{"formula": "AlB₂As₃", "sg": "#156", "xc": "r²SCAN", "remark": "doubtful: the average over energy may be far from the value at the Fermi level itself, and can even change the other way", "electronic density of states near the Fermi level (within about 0.4 eV) [states/eV per atom]": 0.210}